tetragonal Sb2ScTi2Zr in #107 / HSE06 hybrid DFT (remark: without LO-TO splitting) / highest phonon wavenumber at q = 0 (without LO–TO splitting): 299 1/cm
In3Al2As2NP2 in Cm / PET-OMAD-S (machine-learned potential) / transverse sound velocity vt of the polycrystalline aggregate: 2.721 km s⁻¹ / elastic Debye temperature θD: 324.2 K
orthorhombic GeHf in #63 / DFT (PBEsol) / formation energy per atom: -0.71 eV atom⁻¹
tetragonal Cd2HgTe4Zn in #82 / HSE06 hybrid DFT / calculated band-gap energy: 1.21 eV
rhombohedral BeHgS4Zn2 in #160, +0.75% uniaxial deformation along [1-100] / DFT (PBEsol) / calculated band-gap energy: 0.99 eV
hexagonal PtRh5 in #189 / DFT (PBEsol) / bulk modulus: 292 GPa
rhombohedral IrNaS2 in #166 / WC / effective mass of electrons: 0.36 m0
trigonal Al2Ni in #164 / r2SCAN meta-GGA / ρ(300 K): 6.4 uOhm cm
monoclinic S6Te2Zr in #12 / PET-OMat-S+D3(BJ) (machine-learned potential) / bulk modulus: 33 GPa
TiNiGe in P-62m / HSE06 hybrid DFT / bulk modulus: 174 GPa
rhombohedral AuBiS2 in #166, under biaxial strain of +1.5% in the (0001) plane / DSH / calculated direct gap Eg,dir: 2.541 eV
tetragonal AsLaTi in #129 / MS-PBEl / formation energy per atom: -0.99 eV atom⁻¹
rhombohedral CdHg2Mg2Te5 in #160 / DFT-LDA / formation energy per atom: -0.46 eV atom⁻¹
tetragonal Cu2GeTe4Zn in #82, under biaxial strain of +1% in the (110) plane / HSE06 hybrid DFT / calculated band-gap energy: 0.64 eV
tetragonal PtRh2YZr2 in #139 / PET-MAD-S 1.6 (machine-learned potential) / bulk modulus: 124 GPa
monoclinic BeCdSeTe3Zn2 in #6, at 8 GPa / PBEsol+D3 / calculated band-gap energy: 1.11 eV